Calculations on a sheet of Hf3ZrTiSe9Cl (middle pair) with PET-OMAD-S (machine-learned potential) (remark: doubtful) yield an interaction energy of the pair (negative for attraction) of 0.313 eV.

With MS1, we obtain for In8PoS7Se4 (P1) (far pair) (remark: doubtful: it includes the strain energy of another functional's geometry) an interaction energy of the pair (negative for attraction) of -0.041 eV.

Calculations on LuCd8S9 (Cm) (close pair) with MS1 (remark: doubtful: it includes the strain energy of another functional's geometry) yield an interaction energy of the pair (negative for attraction) of 0.426 eV.

With HSE, we obtain for monoclinic Sr$_{6}$Ga$_{9}$Al$_{13}$Zn$_{2}$ (C2, #5) (middle pair) (remark: doubtful: it includes the strain energy of another functional's geometry) an interaction energy of the pair (negative for attraction) of 0.080 eV.

With BEEF-vdW, we obtain for tetragonal Sc$_{25}$Cd$_{2}$N$_{27}$ (I4/mmm, #139) (middle pair) (remark: doubtful: it includes the strain energy of another functional's geometry) an interaction energy of the pair (negative for attraction) of 0.203 eV.

With GGA-PBEsol, we obtain for monoclinic La$_{6}$Au$_{3}$Cd$_{2}$Cu$_{10}$Sn$_{9}$ (P2, #3) (far pair) (remark: doubtful) an interaction energy of the pair (negative for attraction) of 0.060 eV.

Calculations on orthorhombic TiCo$_{7}$Al$_{8}$ (Cmmm, #65) (middle pair) with SevenNet-0 (machine-learned potential) yield an interaction energy of the pair (negative for attraction) of 0.135 eV.

Calculations on triclinic Pt$_{2}$Au$_{19}$Cu$_{14}$ (P-1, #2) (middle pair) with PET-OMat-S (machine-learned potential) yield an interaction energy of the pair (negative for attraction) of -0.012 eV.

With rev-vdW-DF2, we obtain for orthorhombic Ti$_{5}$NbNi$_{6}$Ag$_{3}$ (Cmmm, #65) (middle pair) (remark: doubtful: it includes the strain energy of another functional's geometry) an interaction energy of the pair (negative for attraction) of -0.031 eV.

With LDA, we obtain for monoclinic Zr$_{3}$PTe$_{14}$ (Cm, #8) (middle pair) (remark: doubtful: it includes the strain energy of another functional's geometry) an interaction energy of the pair (negative for attraction) of -0.042 eV.

Calculations on monoclinic PtAu$_{5}$Zn$_{2}$ (Pm, #6) (close pair) with HSEsol (remark: doubtful: it includes the strain energy of another functional's geometry) yield an interaction energy of the pair (negative for attraction) of -0.164 eV.

With r²SCAN, we obtain for Ru10CuRh5Pt4 (P3m1) (far pair) (remark: doubtful) an interaction energy of the pair (negative for attraction) of -0.002 eV.

With MS1, we obtain for monoclinic Sc$_{9}$Ni$_{3}$PtAu$_{5}$ (Cm, #8) (far pair) (remark: doubtful: it includes the strain energy of another functional's geometry) an interaction energy of the pair (negative for attraction) of -0.113 eV.

Calculations on tetragonal Ni$_{11}$AsSi$_{4}$ (P4/mmm, #123) (middle pair) with OFR2 (remark: doubtful: it includes the strain energy of another functional's geometry) yield an interaction energy of the pair (negative for attraction) of 0.217 eV.

Calculations on triclinic ZrIn$_{7}$S$_{8}$ (P1, #1) (middle pair) with HSE (remark: doubtful: it includes the strain energy of another functional's geometry) yield an interaction energy of the pair (negative for attraction) of -1.411 eV.

With LDA, we obtain for monoclinic In$_{3}$Ga$_{9}$Al$_{12}$Ge$_{2}$As$_{22}$ (Cm, #8) (far pair) (remark: doubtful: it includes the strain energy of another functional's geometry) an interaction energy of the pair (negative for attraction) of -0.561 eV.